Calculated properties

Crystal	Space group	Theory	Remark	Result
ekanite (Ca2ThSi8O20)	-	r²SCAN with HSE06 band edges	-	p type limit above valence band 1.68 eV
ordered In0.25Ga0.75As	P-43m	r²SCAN+rVV10 with HSE06 band edges	-	p type limit above valence band -0.71 eV; n type limit below conduction band -0.61 eV
zinc cyanamide	I-42d	r²SCAN with HSE06 band edges	-	p type limit above valence band 1.35 eV; n type limit below conduction band 0.80 eV
clinopyroxene CaZnGe2O6	-	r²SCAN with HSE06 band edges	-	p type limit above valence band 1.78 eV; n type limit below conduction band 0.21 eV
ZnTi(BO3)2	P21/c	r²SCAN with HSE06 band edges	only lower bounds	p type limit above valence band 1.99 eV; n type limit below conduction band 0.05 eV
Cu2HgGeSeS3	Cm	r²SCAN with HSE06 band edges	-	p type limit above valence band 0.16 eV; n type limit below conduction band 0.15 eV
BaSr2F6	I4/mmm	r²SCAN with HSE06 band edges	only lower bounds	p type limit above valence band 0.12 eV; n type limit below conduction band 0.58 eV
15R-silicon carbide	R3m	r²SCAN with HSE06 band edges	-	p type limit above valence band -0.66 eV; n type limit below conduction band -1.64 eV
scandium(III) sulfide	Fddd	r²SCAN with HSE06 band edges	-	p type limit above valence band 0.70 eV; n type limit below conduction band -0.72 eV
MgTi2O2(PO4)2	P21/c	r²SCAN with HSE06 band edges	only lower bounds	p type limit above valence band 1.92 eV; n type limit below conduction band 0.35 eV
Cu2CdSiSe4	Pmn21	r²SCAN with HSE06 band edges	-	p type limit above valence band 0.07 eV; n type limit below conduction band 0.71 eV
silver indium sulfide	Pna21	r²SCAN with HSE06 band edges	-	p type limit above valence band 0.17 eV; n type limit below conduction band -0.16 eV
Ag2In2TeSe3	C2	r²SCAN+rVV10 with HSE06 band edges	-	p type limit above valence band 0.14 eV; n type limit below conduction band -0.07 eV
Cu10Te4S13	Cm	r²SCAN with HSE06 band edges	-	p type limit above valence band -0.21 eV; n type limit below conduction band 0.44 eV
Dy3AgGeS7	P63	r²SCAN with HSE06 band edges	-	p type limit above valence band 0.32 eV; n type limit below conduction band 1.60 eV
K4B10O15(OH)4	C2/c	r²SCAN with HSE06 band edges	only lower bounds	p type limit above valence band 1.34 eV; n type limit below conduction band 2.51 eV